Compound & Symmetry & Case & Theory & Remark & Result \\
\hline
monoclinic zirconia & - & interstitial Zr, charge +3, spin 1/2, about C1 symmetry, nucleus: Zr with 7 O at 2.01 to 2.36 Å and 1 Zr at 2.57 Å, 2.57 Å from the atom with the most spin & r2SCAN on HSE06 geometries & not checked against measurements & quadrupole interaction constant eQV_zz/h for zirconium-91 36.0 MHz \\
HfZrO4 & Pc & interstitial H next to interstitial O, polar orthorhombic phase, Hf and Zr in alternate (001) planes, charge 0, spin 1/2, about C1 symmetry, nucleus: Zr with 8 O at 2.08 to 2.25 Å, 2.23 Å from the atom with the most spin & r2SCAN on HSE06 geometries & this charge is never the stable one & quadrupole interaction constant eQV_zz/h for zirconium-91 24.2 MHz; N↑ − N↓ in the atom's Voronoi cell -0.010 electrons \\